Computed values

amino-functionalized HfO2(001) (monoclinic phase, μ-NH2 coverage 3.8/nm², μ-OH coverage 3.8/nm²), reaction N-H* + MoO2Cl2 → N-MoO2Cl* + HCl, 1.06 nm² periodic slab, gas held at 10 Pa / transition-state theory on optB88-vdW//r²SCAN+rVV10 (remark: not checked against measurements; the slab has a lower form) / Ea,des of the gaseous product at 250 °C (Arrhenius): 0.53 eV / log10 k_des (k_des in s⁻¹) for the gaseous product at 250 °C: 10.6
bare Cu(110), reaction MoCl5 → MoCl5* (between the inhibitors) at a full inhibitor layer of aniline (bound by aniline → C6H6N* + ½ H2; 3.7 per nm²), 1.08 nm² cell, gas at 10 Pa / transition-state theory on optB88-vdW//r²SCAN+rVV10 (remark: not checked against measurements; each molecule is taken to wait as the bound ion; from a constrained structure, not a true saddle; the adsorbed precursor is ionized, so this holds only at about one per cell; the product can fall back, so it assumes a further step that takes 1 s; the top may be a constrained point on the way into the layer; with estimated vibrations) / log10 of the net rate per site in s⁻¹ at 250 °C, ignoring competing reactions: -3.5 / log10 of the net rate per site in s⁻¹ at 400 °C, ignoring competing reactions: -5.8 / log10 of the net rate per site in s⁻¹ at 550 °C, ignoring competing reactions: -7.4
pristine (100) surface of TiN, reaction C8H18O3P* + H2 → OctPO3H2 + H* at a full inhibitor layer of octylphosphonic acid (bound by OctPO3H2 → PC8H18O3* + ½ H2; 5.0 per nm²), 1.78 nm² periodic slab, gas held at 10 Pa / transition-state theory on r²SCAN+rVV10 (remark: this method missed its lab check on layers' densities and losses) / Ea,des of the gaseous product at 250 °C (Arrhenius): 3.26 eV / log10 A (s⁻¹) for desorption of the gaseous product at 250 °C: 23.6 / log10 k_des (k_des in s⁻¹) for the gaseous product at 250 °C: -7.8
rutile SnO2(110) with 4.7 nm⁻² terminal OH and 4.7 nm⁻² bridging OH, reaction O-H* + Ru(tmm)(CO)3 → O-Ru(CO)3(tmm·H)* (Ru(tmm)(CO)3 = tricarbonyl(trimethylenemethane)ruthenium), 1.29 nm² periodic slab, gas held at 10 Pa / transition-state theory on rev-vdW-DF2//r²SCAN+rVV10 (remark: this method missed its lab check on sticking probabilities; a lower path may exist; other bonds change too; sensitive to the slab's thickness) / Arrhenius activation energy of the reaction from the adsorbed state at 250 °C: 1.07 eV / log10(k/s⁻¹) from the adsorbed state at 250 °C: 1.9 / decadic logarithm of the reverse reaction rate constant, k in s⁻¹, at 250 °C: 5.9 / log10 of the gross forward rate per site in s⁻¹ at 250 °C, not corrected for the reverse reaction: -7.7
bare W(110), reaction AlMe2(OiPr) → AlC4H10O* + CH3* (AlMe2(OiPr) = isopropoxodimethylaluminium) at a full inhibitor layer of butanethiol (bound by BuSH → C4H9S* + ½ H2; 6.1 per nm²), 1.48 nm² cell, gas at 10 Pa / transition-state theory on r²SCAN+rVV10 (remark: not checked against measurements; from a constrained structure, not a true saddle; the inhibitors move aside, over an unknown barrier; the top may be a constrained point on the way into the layer; with estimated vibrations) / Arrhenius activation energy of the reaction from the adsorbed state at 250 °C: 3.18 eV / log10 of the forward prefactor in s⁻¹ at 250 °C, with the adsorbed state as the initial state: 10.7 / log10(k/s⁻¹) from the adsorbed state at 250 °C: -19.9 / decadic logarithm of the reaction probability per incident molecule at 250 °C: -35.0
clean (0001) facet of Ru, tetrakis(dimethylamido)hafnium adsorbed on a full inhibitor layer of octylphosphonic acid (bound by OctPO3H2 → PC8H18O3* + ½ H2; 5.7 per nm²), A = 1.57 nm² per cell / transition-state theory on optB88-vdW//r²SCAN+rVV10 (remark: not checked against measurements; with estimated vibrations) / log10(k_des/s⁻¹) for molecular desorption at 150 °C: 10.9 / log10(k_des/s⁻¹) for molecular desorption at 250 °C: 12.5
(101) surface of α-cristobalite SiO2 with 4.9 Si–H bonds per nm², reaction Si-H* + RuCp2 → Si-Ru(C5H5)* + CpH (RuCp2 = bis(cyclopentadienyl)ruthenium), A = 1.63 nm² per cell / ωB97M-V//r²SCAN+rVV10 (remark: not checked against measurements) / reaction energy from the separated reactants to the adsorbed products: 1.98 eV / energy of the separated products relative to the separated reactants: 2.34 eV / desorption energy of the gaseous by-product: 0.36 eV